* Mn5Ge3 (P6_3/mcm, no. 193): r2SCAN+rVV10 magnetovolume expansion 16.64 %, degree of lattice deformation between the magnetic and nonmagnetic structures 3.28 %
* Ca3Pd2Sn2 (Pbcm): r2SCAN magnetic moment per atom 0.00 μB per atom